When a surface Si atom (bonded to 4 Ti and Si, and to Al of the adsorbate; level with the adsorbate-free surface's top heavy atom) beside intact adsorbed AlEt3 on bare C54-phase TiSi₂(001) (θ = 0.64 nm⁻²) is calculated with r2SCAN+rVV10 (remark: the thin slab distorts; the surface is metastable, as it has a lower form), the Si-Ti bond length (min) is 2.53 Å, the Si-Ti bond length (max) is 2.81 Å, the d_Si-Si is 2.58 Å and the r(Si_surf–Al_ads) is 2.54 Å.